Computed values

FeKCl4 (P2_1/c, no. 14) was studied in DFT-LDA, where its hole conductivity effective mass (directional harmonic mean) equals 2.258 m0 and its maximum local spin moment equals 3.851 Bohr magnetons.
Within GGA-PBEsol, PtRhMo (I4mm, no. 107) (remark: without LO-TO splitting) is found to have a highest phonon wavenumber at q = 0 (without LO–TO splitting) of 253 cm⁻¹.